Calculated properties

[LAK on r2SCAN geometries] Se-doped AlN (P63mc, 6.25% of N sites substituted, 3.0×10²¹ cm⁻³), periodic array of neutral dopants, at the undoped r2SCAN lattice, no spin-orbit coupling (remark: not checked against measurements; the structure may be peculiar to so small a cell): calculated ε̄_p(maj) − EV of the in-gap Se p level, majority spin = 0.05 eV, calculated majority-spin Se p gap-level bottom above the VBM = -0.51 eV, calculated upper band edge of the in-gap Se p level (majority spin) above the VB edge = 0.50 eV, degree of filling of the majority-spin selenium p level in the forbidden gap = 100 %, share on Se of the majority-spin Se p level in the gap = 33 %